Calculated properties

monoclinic PtSn<sub>2</sub>NbTe<sub>8</sub> in P2/m, No. 10; LDA (remark: doubtful: it relaxed to a cell whose proportions differ from the given one's by over 8%); energy of formation: -0.2 eV per atom